formula  symmetry  system  method  remark  result
magnesia  -  Rh<sub>Mg</sub>, spin state with total moment 1 μB for defect charge +2 and 0 μB for defect charge +1  HISS  such values missed their lab check  E(q = +2, R<sub>eq</sub> of q = +1) − E(q = +2, R<sub>eq</sub> of q = +2) 1.11 eV; mean number of phonons emitted (Huang–Rhys factor) on relaxing in charge state +2 from the charge +1 geometry 14; effective vibrational quantum ħΩ at charge +2 along the generalized coordinate Q between charge states +2 and +1 77 meV; E(q = +1, R<sub>eq</sub> of q = +2) − E(q = +1, R<sub>eq</sub> of q = +1) 1.14 eV; mean number of phonons emitted (Huang–Rhys factor) on relaxing in charge state +1 from the charge +2 geometry 14; effective vibrational quantum ħΩ at charge +1 along the generalized coordinate Q between charge states +2 and +1 76 meV
aluminum arsenide  -  Ge<sub>Al</sub>, spin state with total moment 0 μB for defect charge +1 and 1 μB for defect charge 0  r2SCAN  such values missed their lab check  E(q = +1, R<sub>eq</sub> of q = 0) − E(q = +1, R<sub>eq</sub> of q = +1) 0.21 eV; mean number of phonons emitted (Huang–Rhys factor) on relaxing in charge state +1 from the charge 0 geometry 8.3; effective vibrational quantum ħΩ at charge +1 along the generalized coordinate Q between charge states +1 and 0 24 meV; E(q = 0, R<sub>eq</sub> of q = +1) − E(q = 0, R<sub>eq</sub> of q = 0) 0.19 eV; mean number of phonons emitted (Huang–Rhys factor) on relaxing in charge state 0 from the charge +1 geometry 7.7; effective vibrational quantum ħΩ at charge 0 along the generalized coordinate Q between charge states +1 and 0 22 meV
beta-silicon nitride  P6<sub>3</sub>/m, no. 176  nearest-neighbor C<sub>Si</sub>–C<sub>Si</sub> pair, M<sub>tot</sub> = 1 μ_B at q = +1, M<sub>tot</sub> = 0 μ_B at q = 0, metastable state at q = +1  HSE06  the pair isn't bound at some charges; such values missed their lab check  E(q = +1, R<sub>eq</sub> of q = 0) − E(q = +1, R<sub>eq</sub> of q = +1) 0.79 eV; mean number of phonons emitted (Huang–Rhys factor) on relaxing in charge state +1 from the charge 0 geometry 11; effective vibrational quantum ħΩ at charge +1 along the generalized coordinate Q between charge states +1 and 0 61 meV; E(q = 0, R<sub>eq</sub> of q = +1) − E(q = 0, R<sub>eq</sub> of q = 0) 0.91 eV; mean number of phonons emitted (Huang–Rhys factor) on relaxing in charge state 0 from the charge +1 geometry 12; effective vibrational quantum ħΩ at charge 0 along the generalized coordinate Q between charge states +1 and 0 66 meV
Ge<sub>4</sub>SeS<sub>3</sub>  P-1, no. 2  Nb<sub>Ge</sub>, atomically ordered alloy, substitution at the 2i Wyckoff site, 3 neighbouring S atoms, average site–S distance 2.44 Å  r²SCAN+rVV10 with HSE06 band edges  unreliable, as a larger cell changes the relaxation energy greatly  lattice reorganization energy λ (e⁻ capture, initial q = +1) 0.43 eV; mean phonon energy ħω for electron capture at q = +1 16 meV
anatase titania  -  Cu<sub>Ti</sub>, spin state with total moment 3 μB for defect charge 0 and 2 μB for defect charge -1  HISS  the same atoms are lower as another defect; such values missed their lab check  E(q = 0, R<sub>eq</sub> of q = -1) − E(q = 0, R<sub>eq</sub> of q = 0) 1.36 eV; mean number of phonons emitted (Huang–Rhys factor) on relaxing in charge state 0 from the charge -1 geometry 31; effective vibrational quantum ħΩ at charge 0 along the generalized coordinate Q between charge states 0 and -1 39 meV; E(q = -1, R<sub>eq</sub> of q = 0) − E(q = -1, R<sub>eq</sub> of q = -1) 1.13 eV; mean number of phonons emitted (Huang–Rhys factor) on relaxing in charge state -1 from the charge 0 geometry 25; effective vibrational quantum ħΩ at charge -1 along the generalized coordinate Q between charge states 0 and -1 40 meV
tetragonal rutile stannic oxide  -  Os<sub>Sn</sub>, spin state with total moment 1 μB for defect charge +3 and 0 μB for defect charge +2  HSE06  such values missed their lab check  E(q = +3, R<sub>eq</sub> of q = +2) − E(q = +3, R<sub>eq</sub> of q = +3) 0.72 eV; mean number of phonons emitted (Huang–Rhys factor) on relaxing in charge state +3 from the charge +2 geometry 19; effective vibrational quantum ħΩ at charge +3 along the generalized coordinate Q between charge states +3 and +2 30 meV; E(q = +2, R<sub>eq</sub> of q = +3) − E(q = +2, R<sub>eq</sub> of q = +2) 0.76 eV; mean number of phonons emitted (Huang–Rhys factor) on relaxing in charge state +2 from the charge +3 geometry 19; effective vibrational quantum ħΩ at charge +2 along the generalized coordinate Q between charge states +3 and +2 31 meV
fluorite calcium fluoride  -  La<sub>Ca</sub>, spin state with total moment 0 μB for defect charge +1 and 1 μB for defect charge 0  HISS  from an extrapolated curve; such values missed their lab check  E(q = 0, R<sub>eq</sub> of q = +1) − E(q = 0, R<sub>eq</sub> of q = 0) 1.53 eV; mean number of phonons emitted (Huang–Rhys factor) on relaxing in charge state 0 from the charge +1 geometry 37
silicon  -  nearest-neighbor F<sub>i</sub>–Zn<sub>Si</sub> pair, spin state with total moment 2 μB for defect charge +1 and 1 μB for defect charge 0  DD-r²SCAN  the spin is unsure; from an extrapolated curve; such values missed their lab check  E(q = +1, R<sub>eq</sub> of q = 0) − E(q = +1, R<sub>eq</sub> of q = +1) 0.13 eV; mean number of phonons emitted (Huang–Rhys factor) on relaxing in charge state +1 from the charge 0 geometry 10
rutile germania  P4<sub>2</sub>/mnm, no. 136  Y<sub>Ge</sub>, spin state with total moment 2 μB for defect charge +1 and 1 μB for defect charge 0  DD-r²SCAN  from an extrapolated curve; such values missed their lab check  E(q = +1, R<sub>eq</sub> of q = 0) − E(q = +1, R<sub>eq</sub> of q = +1) 1.25 eV; mean number of phonons emitted (Huang–Rhys factor) on relaxing in charge state +1 from the charge 0 geometry 30
hafnium orthosilicate  I4<sub>1</sub>/amd, no. 141  B<sub>Si</sub>, spin state with total moment 2 μB for defect charge +1 and 1 μB for defect charge 0  r2SCAN  the same atoms are lower as another defect; one charge would lose its carrier to a band; from an extrapolated curve; such values missed their lab check  E(q = +1, R<sub>eq</sub> of q = 0) − E(q = +1, R<sub>eq</sub> of q = +1) 0.65 eV; mean number of phonons emitted (Huang–Rhys factor) on relaxing in charge state +1 from the charge 0 geometry 19
wurtzite GaN  P63mc  As on N's site next to a vacancy of N, net spin 0 μB at charge +3 and 1 μB at charge +2, in a metastable form at charge +2  r2SCAN  one charge is never the lowest (negative U); one charge would lose its carrier to a band; such values missed their lab check  E(q = +3, R<sub>eq</sub> of q = +2) − E(q = +3, R<sub>eq</sub> of q = +3) 0.69 eV; mean number of phonons emitted (Huang–Rhys factor) on relaxing in charge state +3 from the charge +2 geometry 34; effective vibrational quantum ħΩ at charge +3 along the generalized coordinate Q between charge states +3 and +2 17 meV; E(q = +2, R<sub>eq</sub> of q = +3) − E(q = +2, R<sub>eq</sub> of q = +2) 0.86 eV; mean number of phonons emitted (Huang–Rhys factor) on relaxing in charge state +2 from the charge +3 geometry 40; effective vibrational quantum ħΩ at charge +2 along the generalized coordinate Q between charge states +3 and +2 19 meV
quartz (silicon dioxide)  P3<sub>2</sub>21, no. 154  nearest-neighbor C<sub>O</sub>–As<sub>Si</sub> pair, spin state with total moment 1 μB for defect charge +2 and 0 μB for defect charge +1  DD-r²SCAN  it has rearranged away from the named sites; the same atoms are lower as another defect; such values missed their lab check  E(q = +2, R<sub>eq</sub> of q = +1) − E(q = +2, R<sub>eq</sub> of q = +2) 1.34 eV; mean number of phonons emitted (Huang–Rhys factor) on relaxing in charge state +2 from the charge +1 geometry 37; effective vibrational quantum ħΩ at charge +2 along the generalized coordinate Q between charge states +2 and +1 30 meV; E(q = +1, R<sub>eq</sub> of q = +2) − E(q = +1, R<sub>eq</sub> of q = +1) 1.66 eV; mean number of phonons emitted (Huang–Rhys factor) on relaxing in charge state +1 from the charge +2 geometry 38; effective vibrational quantum ħΩ at charge +1 along the generalized coordinate Q between charge states +2 and +1 38 meV
zinc(II) oxide  -  nearest-neighbor Vac<sub>O</sub>–Cu<sub>Zn</sub> pair, spin state with total moment 0 μB for defect charge +1 and 1 μB for defect charge 0  HSE06  a lower electronic state was found; one charge is never the lowest (negative U); such values missed their lab check  E(q = +1, R<sub>eq</sub> of q = 0) − E(q = +1, R<sub>eq</sub> of q = +1) 2.26 eV
cubic diamond (C)  -  substitutional manganese, net magnetization 1 μB (q = 0), 0 μB (q = -1)  DD-r²SCAN  such values missed their lab check  E(q = 0, R<sub>eq</sub> of q = -1) − E(q = 0, R<sub>eq</sub> of q = 0) 0.03 eV; mean number of phonons emitted (Huang–Rhys factor) on relaxing in charge state 0 from the charge -1 geometry 0.34; effective vibrational quantum ħΩ at charge 0 along the generalized coordinate Q between charge states 0 and -1 96 meV; E(q = -1, R<sub>eq</sub> of q = 0) − E(q = -1, R<sub>eq</sub> of q = -1) 0.03 eV; mean number of phonons emitted (Huang–Rhys factor) on relaxing in charge state -1 from the charge 0 geometry 0.34; effective vibrational quantum ħΩ at charge -1 along the generalized coordinate Q between charge states 0 and -1 97 meV
IGZO  P2/m, no. 10  nearest-neighbor W<sub>In</sub>–F<sub>O</sub> pair, cation-ordered cell, In site with 6 O neighbours (mean In–O 2.19 Å), O site with 1 Ga + 3 In neighbours (mean 2.15 Å), total moment 1 μB at q = +3 and 2 μB at q = +2  r2SCAN  the pair isn't bound at some charges; such values missed their lab check  E(q = +3, R<sub>eq</sub> of q = +2) − E(q = +3, R<sub>eq</sub> of q = +3) 0.93 eV; mean number of phonons emitted (Huang–Rhys factor) on relaxing in charge state +3 from the charge +2 geometry 34; effective vibrational quantum ħΩ at charge +3 along the generalized coordinate Q between charge states +3 and +2 22 meV; effective vibrational quantum ħΩ at charge +2 along the generalized coordinate Q between charge states +3 and +2 21 meV; emission FWHM at 0 K for hole capture in charge state +2 0.40 eV
HZO  Pc, no. 7  Sb<sub>Hf</sub>, spin state with total moment 0 μB for defect charge +1 and 1 μB for defect charge 0  HISS  one charge is never the lowest (negative U); such values missed their lab check  E(q = +1, R<sub>eq</sub> of q = 0) − E(q = +1, R<sub>eq</sub> of q = +1) 1.75 eV; mean number of phonons emitted (Huang–Rhys factor) on relaxing in charge state +1 from the charge 0 geometry 38; effective vibrational quantum ħΩ at charge +1 along the generalized coordinate Q between charge states +1 and 0 42 meV; E(q = 0, R<sub>eq</sub> of q = +1) − E(q = 0, R<sub>eq</sub> of q = 0) 1.76 eV; mean number of phonons emitted (Huang–Rhys factor) on relaxing in charge state 0 from the charge +1 geometry 45; effective vibrational quantum ħΩ at charge 0 along the generalized coordinate Q between charge states +1 and 0 36 meV